DFT results

perovskite BaTiO3 with 2 Sr for Ba and 2 Hf for Ti in 8 formula units, one quasi-random cell, stress-free; DFT-PBEsol (remark: not checked against measurements); total energy minus the combined energy of 0.75 BaTiO3 and 0.25 SrHfO3, each in the perovskite structure: 17.8 meV per formula unit